| formula | symmetry | case | functional | remark | result |
|---|---|---|---|---|---|
| In-Zn-O in the amorphous phase (In:Zn at. ratio 2:1) | - | In atom (with a share of the trapped electrons; neighbours O at 2.02, 2.06, 2.13 and 2.14 Å; nearest metal In at 3.05 Å; 3.73 Å from the defect) at an O vacancy (charge 0; the missing O was bonded to 3 In and 1 Zn; nearest metals In at 1.6 Å, Zn at 1.8 Å, In at 2.0 Å, In at 2.9 Å and In at 3.7 Å) | HSE06 on r²SCAN geometries | such values missed their lab check, which had only other elements; a learned potential made the glass; includes a lasting rearrangement of the glass | ¹¹⁵In NMR quadrupolar coupling parameter C_Q -305 MHz; quadrupolar asymmetry parameter ηQ 0.79 |
| wurtzite GaN | P63mc | B on Ga's site next to Be on Ga's site, charge 0, spin 1/2, about Cs symmetry, nucleus: Ga with 4 N at 1.94 to 2.00 Å, 2.81 Å from the atom with the most spin | HSE06 hybrid DFT | the isotropic part lacks core polarization | A_iso(⁶⁹Ga) -5.10 MHz; anisotropic part (A∥ − a_iso)/2 of the ⁶⁹Ga hyperfine interaction 0.43 MHz |
| surface decomposition of NiCl₂* to NiCl* + Cl* on the Al termination of NiAl(100) | - | - | harmonic transition-state theory on r²SCAN+rVV10//rev-vdW-DF2 | the same calculation in rev-vdW-DF2 missed its lab check on barriers; it probably has a faster way to split | log₁₀ of the forward rate constant kf (s⁻¹) at 200 °C 10.3; log₁₀ of the forward rate constant kf (s⁻¹) at 300 °C 10.8; log₁₀ of the forward rate constant kf (s⁻¹) at 400 °C 11.0; log10 kb (s⁻¹ per site, unit coverages) at 300 °C 9.9; log10 of the reaction probability per gas-surface collision at 300 °C 0.0 |
| the aqueous oxidation of the Al-P bond of Al(OH)2(H2O)-PH2 (a cluster model of AlP) by H2O2 | - | 3 further explicit waters, etchant at 1 mol/L, multistep oxidation | ωB97M-V/SMD//B3LYP-D4 | this method missed its lab check; probably too high, as this functional overestimates saddles with a long O-O bond; includes the metal's uptake of water; the metal may hold too few waters | Gibbs energy of the fourth transition state relative to the separated reactants (P-O forms, Al-P breaks, O-O breaks and H transfer, 25 °C) 30.6 kJ/mol |
| Pt adatom on Au(111) | - | - | transition-state theory on RPBE with r²SCAN+rVV10's prefactor | the same calculation in r2SCAN+rVV10 missed its lab check on barriers | per-path rate constant for hopping in the lowest-barrier direction at 25 °C 9.8e+09 s⁻¹; per-path rate constant for hopping in the lowest-barrier direction at 100 °C 2.9e+10 s⁻¹; per-path rate constant for hopping in the lowest-barrier direction at 250 °C 1e+11 s⁻¹ |
| titanium | P6₃/mmc, no. 194 | Irᵢ migration | RPBE on r²SCAN geometries | not checked against measurements | highest saddle-point energy along the Ir diffusion path relative to bulk Ir 0.65 eV |
| pristine α-Al₂O₃(0001) | - | band of the antisymmetric C-H stretch of CH3 bonded to N (the lower in wavenumber of 2 such; 2 modes per cell) at the reacting site after the step SiMe2(NMe2)2 → SiMe2(NMe2)* + NMe2*, slab model with a cell area of 1.4 nm² | r²SCAN+rVV10 | not checked against measurements; other bonds also changed, which the equation doesn't show; the product may have lower forms | IR intensity per cell with the field normal to the surface 7.8 km/mol |
| fluorinated monoclinic HfO2(-111), with 18.3 F per nm² | - | ligand transfer F* + TiCl4 → Cl* + TiFCl3, which hands Cl to a top Hf atom (originally bonded to 5 F and 3 O; already with 2 Cl in place of as many F; already 2.8 Å from its original site), 1.31 nm² cell | r²SCAN+rVV10 | the starting surface has a lower form; the surface is metastable, as it has a lower form | ZPVE correction to the saddle-point energy relative to isolated reactants 0.02 eV; zero-point contribution to the reaction energy with reactants and products both at infinite separation 0.01 eV |
| AlN(101̄0) with all Al on-top sites singly occupied by NH₂ and all N on-top sites by H | - | band of the bend of NH bonded to three Al (the 3rd highest in wavenumber of 4 such; one mode per cell) at the reacting site after the step N-H* + HfCl4 → N-HfCl3* + HCl, slab model with a cell area of 0.9 nm² | DFT (PBEsol) | the product may have lower forms | harmonic frequency 938 cm^-1 |
| substitutional Mg at the Si site 2.1 Å below the Sc-terminated ScSi(010) surface | - | lattice constants c < a < b | BEEF-vdW on rescaled rev-vdW-DF2 geometries | the same calculation in rev-vdW-DF2 missed its lab check on pure metals | substitution energy E_sub (Mg on the Si site, elemental solid reference states) 2.19 eV; energy of the impurity at this site relative to the same kind of site 5.4 Å deep (negative means more stable here) -0.20 eV |
| IGZO | P2/m, no. 10 | defect pair of Zn on the Ga site and a missing Ga atom, ordered-cation model, N↑ − N↓ equivalent to 2 μB at q = 0 and 1 μB at q = -1 | DD-r²SCAN | one vibration describes it poorly; such values missed their lab check | Huang–Rhys factor in charge state 0, starting from the geometry of charge state -1 77; ħω_eff, charge state q = 0, along the 0/-1 configuration coordinate 17 meV; Huang–Rhys factor in charge state -1, starting from the geometry of charge state 0 53; ħω_eff, charge state q = -1, along the 0/-1 configuration coordinate 32 meV |
| SiHCl3 adsorbed on Si-terminated PtSi(011) (axes b < a < c) precovered with 3.8 CH2CHCH2 per nm² | - | 1.58 nm² cell | optB88-vdW//rev-vdW-DF2 | the same calculation in rev-vdW-DF2 missed its lab check on clean surfaces | E_ads (negative if bound) -0.60 eV; ΔΔE_ads vs. clean surface (positive = weaker binding) -0.10 eV |